First-principles data

[GFN1-xTB (tight binding)] WMoS2Se2 (P-3m1) (remark: doubtful: it relaxed to a cell whose proportions differ from the given one's by over 8%): me* = 0.99 m_0
[DFT (PBE)] Al2PAs (Cc) (remark: doubtful): me* = 0.32 m_0
[PBE+SOC] löllingite-type ruthenium diarsenide, ε_[010] = -0.75%, uniaxial: me* = 0.78 m_0
[DFT (PBE)] Hf2ZrGeO8 (P2): me* = 1.05 m_0